Formula, Space group, System, Method, Lowest photon energy hν with α ≥ 10 μm⁻¹ [eV], Optical reflectance for 589 nm light [%], Index of refraction at 589 nm, Extinction coefficient at 589 nm, Index of refraction at 193 nm, Extinction coefficient at 193 nm, observed
scandium niobium fluoride ScNbF8, Amm2, -, rev-vdW-DF2, 4.986, 8.132, 1.798, 0.000, 2.458, 1.058, -
gallium hydride Ga5H9, I4mm, under an applied pressure of 2 GPa, evGW0@r2SCAN, 4.561, 13.78, 2.181, 0.000, 2.547, 1.821, -
strontium calcium magnesium oxide SrCa4MgO6, C2/m, -, r2SCAN, 4.886, 9.777, 1.910, 0.000, 2.185, 0.634, -
low quartz (silica), -, -, PBEsol, 7.505, 5.391, 1.605, 0.000, 1.812, 0.001, "refractive index 1.5442 (α-quartz, at 589.2 nm)"
Cd2S3SeZn2, Pmm2, -, HSE06, 3.880, 17.04, 2.406, 0.001, 2.848, 1.265, -
Mg4ZnHgAs4, P3m1, -4.5% uniaxial strain along [0001], PBEsol, 1.327, 44.47, 4.573, 1.373, 0.876, 2.445, -
beryllium mercury cadmium sulfide BeHgCdS3, Imm2, fixed BeHgZnS3 cell, r2SCAN, 2.919, 21.89, 2.751, 0.131, 2.562, 1.217, -
ZnFe2O4 (zinc ferrite), I41/amd, -, r2SCAN, 1.511, 19.76, 2.019, 0.975, 1.446, 1.285, "ZnFe2O4 (franklinite, Fd-3m): refractive index 2.36 (at 671 nm, approximate, Li light, natural mineral)"